Simulation summary

## gamma-phosphorus(V) nitride (No. 44), uniaxially strained by -1% along [100]
PBEsol on HSE06 bands + spin-orbit coupling results
μ$_{h}$ along the stress axis at 300 K: 15.50 cm² V⁻¹ s⁻¹

## InBPSb (No. 160), uniaxially strained by -1% along [0001]
PBEsol on HSE06 bands + spin-orbit coupling results
remark: doubtful
μ$_{h}$ along the stress axis at 300 K: 390.8 cm² V⁻¹ s⁻¹